Crystal	Space group	System	Theory	Remark	Result
Ru on Mo's site in free-standing monolayer 2H-MoSe2	-	-	hybrid DFT (HSE06)	such sites, shapes and spins missed their lab check	net spin moment (charge 0) 0.0 μB; distance from the Ru atom to its nearest neighbour, Se (charge 0) 2.41 Å; Bader charge of the Ru atom (charge 0) 0.27 e; distance from the Ru atom to its nearest neighbour, Se (charge -1) 2.42 Å; Bader charge of the Ru atom (charge -1) 0.31 e
rearranged form of amorphous Si3N4 with F and NH, after replacing 1.7 N per nm² by 3 F each	-	reaction N(surface) + 3 HF(g) → 3 F(surface) + NH3(g), 1.16 nm² supercell	HSE06//r2SCAN+rVV10	not checked against measurements; a rebuilt layer, which a real surface needn't reach; its edge-sharing tetrahedra may be unusually reactive; one patch of a glass that a learned potential made	mean reaction energy (from zero up to this coverage) -3.96 eV; mean reaction energy (from 0.9 per nm² up to this coverage) -3.68 eV
bare W(110)	-	reaction [C5H7O2]* + Mo(MeCp)(CO)2(NO) → [C5H7O2]Mo(MeCp)(CO)(NO)* + CO (Mo(MeCp)(CO)2(NO) = dicarbonyl(methylcyclopentadienyl)(nitrosyl)molybdenum) at a full inhibitor layer of acetylacetone (enol) (bound by Hacac → C5H7O2* + ½ H2; 2.7 per nm²), 1.48 nm² cell, gas at 10 Pa	transition-state theory on optB88-vdW//r2SCAN+rVV10	not checked against measurements; a spectator ligand has slipped on or left its metal; an unconfirmed saddle; the separated products may be too high; with estimated vibrations	log10 of the net rate per site in s⁻¹, ignoring competing reactions (150 °C) -27.3; log10 of the net rate per site in s⁻¹, ignoring competing reactions (250 °C) -23.1; log10 of the net rate per site in s⁻¹, ignoring competing reactions (350 °C) -20.2
Cl-covered InP(110) at a coverage of 10.9 Cl atoms/nm², starting from the clean surface	-	1.47 nm² supercell	r2SCAN+rVV10	a rebuilt layer, which a real surface needn't reach; this method missed its lab check on level shifts	shift of the vacuum level from the unmodified surface (against the potential deep in the slab) 0.54 eV
γ-TiCu	P4/nmm	r2SCAN structure	HSE06 + Boltzmann transport with a constant relaxation time	the same calculation in r2SCAN missed its lab check on Hall coefficients for a constant mean free path; a component's sign depends on the scattering that is assumed	ordinary weak-field Hall coefficient at 295 K (negative if electron-like) (field along a) -1.30 ×10⁻¹⁰ m³/C; ordinary weak-field Hall coefficient at 295 K (negative if electron-like) (field along c) 0.952 ×10⁻¹⁰ m³/C; ordinary weak-field Hall coefficient at 295 K (negative if electron-like) (averaged over directions) -0.547 ×10⁻¹⁰ m³/C
CuAl2	I4/mcm	interstitial I, under 1 bar of I2, if no compound forms	DFT (r2SCAN)	not checked against measurements; the small cell strains the interstitial, raising its energy	log10 of the solubility in I atoms per host atom (100 °C) -67.0; log10 of the solubility in I atoms per host atom (400 °C) -39.0; log10 of the solubility in I atoms per host atom (800 °C) -26.0
Zn and Hf co-doped wurtzite AlN (16.7% and 16.7% of cation sites, respectively)	-	(0001) film, +2% epitaxial strain, one Al32Zn8Hf8N48 SQS supercell, single-domain state	r2SCAN+rVV10	-	clamped-ion piezoelectric constant e33 -0.46 C/m²; internal-strain part of the piezoelectric constant e33 3.18 C/m²; clamped-ion elastic constant C33 388 GPa
BCl3 on unpassivated TiN(100)	-	associative (non-dissociative) adsorption at 0.86 nm⁻²	r2SCAN+rVV10	-	deformation energy of the surface 0.68 eV; deformation energy of the adsorbate 2.79 eV; interaction energy of the deformed adsorbate and surface -5.90 eV; nonlocal dispersion term of the adsorption energy -0.46 eV; zero-point energy change on adsorption 0.02 eV; highest harmonic wavenumber of the adsorbate 981 cm-1
gaseous SbH2(SMe)	-	name: dihydrido(methanethiolato)antimony	binary-encounter-Bethe (BEB) theory on Hartree-Fock orbitals with an ωB97M-V threshold	not checked against measurements	peak total electron-impact ionization cross section 12.3 Å²; electron energy at the peak of the ionization cross section 60 eV
rutile stannic oxide	P42/mnm, No. 136	Zr replacing Sn, charge q = 0, n_def = 1×10²⁰ cm⁻³	PBEsol (partly with r2SCAN force constants) + T-matrix and Boltzmann transport	the same calculation in r2SCAN missed its lab check	mean phonon-defect scattering rate (1.5 THz) 0.24 ns⁻¹; mean phonon-defect scattering rate (2 THz) 2.7 ns⁻¹; mean phonon-defect scattering rate (3 THz) 25 ns⁻¹; mean phonon-defect scattering rate (4 THz) 10 ns⁻¹; mean phonon-defect scattering rate (6 THz) 12 ns⁻¹; mean phonon-defect scattering rate (8 THz) 25 ns⁻¹
the reaction Mo(CO)* → Mo* + CO* on Mo(111)	-	-	rev-vdW-DF2	this method missed its lab check	activation barrier from the adsorbed reactant 0.13 eV
electron-capture-induced dissociation of vapor-phase Co(CO) into CO and Co⁻	-	-	B2GP-PLYP-D3(BJ)//ωB97X-D3(BJ)	not checked against measurements	thermochemical threshold energy at 0 K 0.13 eV
amorphous In-Ga-Zn-O (In:Ga:Zn = 4:1:1)	-	O atom (bonded to 2 In and 1 Zn; 3.87 Å from the defect) at an O vacancy (charge 0; the missing O was bonded to 2 In, 1 Ga and 1 Zn; nearest metals Ga at 1.3 Å, In at 2.0 Å, In at 2.4 Å, Zn at 2.5 Å and In at 3.5 Å)	LAK on r2SCAN geometries	such values missed their lab check; a learned potential made the glass; the sign means little, as η is near 1	quadrupole coupling C_Q of ¹⁷O 4.34 MHz
SiHMe3 adsorbed on amorphous SiO2 with 4.1 Si-CH3 per nm²	-	associative (non-dissociative) adsorption at 0.69 nm⁻²	r2SCAN+rVV10	one small patch, and a learned potential made the glass	net Bader charge on the adsorbate 0.02 e; vacuum level shift on adsorption 0.03 eV
clean Cu(111) surface	-	(cyclopentadienyl)tris(dimethylamido)hafnium adsorbed on a full inhibitor layer of trichloro(propyl)silane (bound by Si(nPr)Cl3 → SiC3H7Cl2* + Cl*; 2.0 per nm²), in-plane cell area 1.48 nm², pressure of the gas 10 Pa	transition-state theory on rev-vdW-DF2//r2SCAN+rVV10	not checked against measurements; with estimated vibrations	log10 of the equilibrium fractional coverage by the intact molecule, ignoring reactions (250 °C) -8.9
N at the coincidence interface of W(001) with TiN(001)	-	one solute atom per 0.80 nm², matched at 8:9 surface cells, rotated by 45°, TiN strained by -0.2% and -0.2%	DFT-PBEsol	the same calculation in r2SCAN missed its lab check; an idealized interface, with no sites tried inside the TiN	Rice-Wang change in the work of separation per solute atom (negative if embrittling) (solute on the W fracture surface) -0.63 eV
gaseous Cu4(hmds)2(C7H16N3)2 (C7H16N3 has SMILES CCN(CC)C(=[N-])N(C)C)	-	from the crystal with space group Pc, 2 formula units per primitive cell	rev-vdW-DF2	-	dipole moment 0.12 D; mean Cu-N bond length 1.873 Å; mean bridged Cu-Cu distance 2.682 Å
3C-SiC	F-43m	Pt on C's site, charge +2, no free-carrier scattering, 1e20 defects/cm³	r2SCAN + T-matrix and Boltzmann transport	this method missed its lab check on dopants that give free carriers	lattice thermal conductivity at 300 K (with only the defect's mass change) 165 W/(m K)
iPrOH adsorbed on bare Si(100), with buckled dimers (p(2×2))	-	associative (non-dissociative) adsorption at 0.85 nm⁻²	RPBE-D3//r2SCAN+rVV10	the same calculation in r2SCAN+rVV10 missed its lab check	adsorption energy (negative if bound) -1.02 eV
HfSi(210) surface reaction CH2NH2* → CH2NH* + H* (Si-terminated slab, cell edges b < c < a)	-	-	harmonic transition-state theory on optB88-vdW//rev-vdW-DF2	the same calculation in rev-vdW-DF2 missed its lab check on barriers	log10 of the forward rate constant in s⁻¹ (200 °C) 3.2; log10 of the forward rate constant in s⁻¹ (300 °C) 4.9; log10 of the forward rate constant in s⁻¹ (400 °C) 6.0; log10 of the backward rate constant in s⁻¹ (300 °C, per site at unit coverages) 2.4
interstitial H near the interface of nitrided SiO2 on 4H-SiC(11-20)	-	1.5 Å into the amorphous SiO2 from interface 2, bonded to 1 N at charge +1, bonded to 1 Si at charge -1, Fermi level at the VBM of 4H-SiC, against H2 molecules	DFT (r2SCAN)	one site in one model; the defect moves or rebonds away from this site; not checked against measurements	formation energy (charge 0) 1.98 eV
gaseous GaMe3(SMe2)⁺	-	doublet, cation of: (dimethyl sulfide)trimethylgallium	ωB97X-D3(BJ)	-	highest Hirshfeld spin population on one methyl ligand 0.77; Hirshfeld spin population on the dimethyl sulfide ligand 0.01
CH3N(CH)CH3 adsorbed on Al-terminated Al3Ti(110)	-	-	rev-vdW-DF2	-	shortest bond from adsorbate C to surface Al 1.95 Å; shortest bond from adsorbate C to surface Ti 2.48 Å; shortest bond from adsorbate N to surface Al 1.97 Å; longest C-N bond length within the adsorbate 1.51 Å
Ru2Si	Pnma, No. 62	random vacancies on the Ru sublattice, mean over directions with stationary atoms, defect-to-lattice-site ratio 6.2:100, or 9% of the ruthenium positions	r2SCAN + Kubo-Greenwood on PBEsol geometries	not checked against measurements	residual resistivity 150 μΩ cm; residual resistivity per defect concentration 24 μΩ cm per % of sites
surface reaction SiBr2CH3_ads → CH3_ads + SiBr2_ads on C54 TiSi2(111), Si termination	-	-	optB88-vdW//rev-vdW-DF2	the same calculation in rev-vdW-DF2 missed its lab check	activation barrier from the adsorbed reactant 0.96 eV
amorphous In-Ga-Zn-O (In:Ga:Zn = 5:1:3)	-	O atom (bonded to 2 In, 1 Ga and 1 Zn; 3.13 Å from the defect) at interstitial H (charge +1; as a hydroxyl; nearest metals In at 2.6 Å, Zn at 2.6 Å, In at 2.6 Å, In at 2.6 Å and In at 2.7 Å)	DFT (r2SCAN)	not checked against measurements; a learned potential made the glass; without the cell's charged background, about 0.2 eV higher per unit of positive charge; with the core hole its sign may differ	initial-state O 1s binding-energy shift (relative to its element's mean in the defect-free film) 0.18 eV; initial-state O 1s binding-energy shift (relative to the same atom without the defect) 0.10 eV
aqueous-phase hydrolysis of the Si-N linkage by water in the Si(NH2)3-NHCH3 cluster representing SiCN	-	microsolvated by 3 additional waters, in pure water, associative channel	ωB97M-V/SMD//B3LYP-D4	this method missed its lab check	electronic energy of the reactant complex relative to the separated reactants -41.7 kJ/mol; electronic energy of the first transition state relative to the separated reactants (Si-O forms) 11.7 kJ/mol; electronic energy of the intermediate relative to the separated reactants (adduct) -78.1 kJ/mol; electronic energy of the second transition state relative to the separated reactants (Si-N breaks) -59.6 kJ/mol; electronic energy of the product complex relative to the separated reactants -117.9 kJ/mol
native oxide of tungsten, modeled as amorphous WO3 with 4.1 OH per nm²	-	reaction O-H* + RuO4 → O-RuO3(OH)*, in-plane cell area 1.46 nm², pressure of the gas 10 Pa	transition-state theory on rev-vdW-DF2//r2SCAN+rVV10	this method missed its lab check on sticking probabilities; a lower path may exist; one patch of a glass that a learned potential made; with estimated vibrations	log10 of the rate constant of the reaction from the adsorbed state in s⁻¹ (250 °C) 1.0
Cu2O(100) slab with 5.6 bridge-bonded OH per nm² (native Cu oxide model)	-	inhibitor layer of ethanol (bound by EtOH + OH* → C2H5O* + H2O), surface cell area 1.43 nm²	r2SCAN+rVV10	this method missed its lab check on layers' densities and losses	reaction energy per added molecule (from 4.2 to 4.9 per nm²) -0.18 eV; reaction energy per added molecule (from 4.9 to 5.6 per nm²) -0.21 eV
amorphous InGaZnO4 quenched at 270 K/ps	-	In atom (with a share of the trapped electrons; neighbours O at 2.15, 2.19, 2.33 and 2.42 Å; nearest metal Zn at 2.72 Å; 2.77 Å from the defect) at an O vacancy holding one H (charge -1; as H on metal; the missing O was bonded to 2 In and 2 Ga; nearest metals Ga at 2.1 Å, In at 2.4 Å, Ga at 2.4 Å, In at 2.8 Å and In at 3.2 Å)	DFT (r2SCAN)	not checked against measurements; a learned potential made the glass; it may ionize in a larger cell; metals trap two of the electrons, and in HSE06 such forms are almost never as stable as charge +1; includes a lasting rearrangement of the glass; without the cell's charged background, about 0.2 eV higher per unit of positive charge; with the core hole its sign may differ	initial-state In 1s binding-energy shift (relative to its element's mean in the defect-free film) 0.15 eV; initial-state In 1s binding-energy shift (relative to the same atom without the defect) 0.38 eV
intermediate complex on the reactant side of the transition state for the gas-phase insertion RuOF4 + SiH2 → RuO(SiH2F)F3	-	calculated as a singlet	PW6B95-D3(BJ)//ωB97X-D3(BJ)	not checked against measurements; spin-contaminated	enthalpy at 298 K relative to the separated reactants -298.1 kJ/mol
polar-oriented GaN with SiO2 overlayers	-	Si atom (bonded to 3 O at 1.61 to 1.65 Å and 1 N at 1.74 Å; 2.2 Å from the defect's centre; 1.1 Å into the amorphous SiO2 from the interface at the N face (000-1) of GaN) at interstitial H (charge +1; 2.4 Å into the amorphous SiO2 from the interface at the N face (000-1) of GaN) in a stack	hybrid DFT (HSE06)	one small model of the interface	intrinsic-atomic-orbital (IAO) charge of Si (ground state) 1.73 e